First-principles data

tetragonal Bi₂MnAlO₆ (space group #123)
functional: DFT (PBE)
computed bandgap: 0.00 eV

Sn3Ge3N8 (space group C2), +1% uniaxial strain along [100]
functional: HSE06@PBE
computed bandgap: 1.79 eV

orthorhombic WMo₃N₄ (space group #44)
functional: DFT (PBE)
computed bandgap: 0.00 eV

tetragonal Ba₃HfTi₂O₉ (space group #99)
functional: DFT (r2SCAN)
computed bandgap: 2.21 eV